the gas-phase reaction MoO2Br2 + Si(NH2)3 → MoOBr2 + Si(O)(NH2)3, second reactant: a molecular model of a K centre, which is a threefold Si with an unpaired electron; surface modeled: silicon nitride / r2SCAN-D4//ωB97X-D3(BJ) (remark: not checked against measurements; the pair has a much lower bound form, so the molecule may stay on the site instead) / ΔH_rxn at 298 K: 112.5 kJ mol⁻¹
gas-phase reaction Rh(C2H4)2(acac) + HI → RhH(C2H4)2(acac)I, acac: acetylacetonate / PW6B95-D3(BJ)//ωB97X-D3(BJ) (remark: the same calculation in ωB97M-V missed its lab check on transition metals' reaction enthalpies; a species has a lower, rearranged form) / ΔH_rxn at 298 K: -24.5 kJ mol⁻¹